Calculated properties

With RPBE + transition-state theory with a kT/h prefactor, we obtain for O vacancy near the amorphous La2O3/amorphous SiO2 interface (5.9 Å into the amorphous SiO2 from interface 1, total charge 0, reaction: Si-Si + H2 → Si-H + H-Si) (remark: one path at one site in one model; not checked against measurements) a common logarithm of the forward rate coefficient in s⁻¹, with zero-point correction, at 125 °C of -13.9, a common logarithm of the forward rate coefficient in s⁻¹, with zero-point correction, at 400 °C of -2.7, a base-10 logarithm of the reverse rate constant (s⁻¹) including zero-point energy at 125 °C of -17.4 and a base-10 logarithm of the reverse rate constant (s⁻¹) including zero-point energy at 400 °C of -4.8.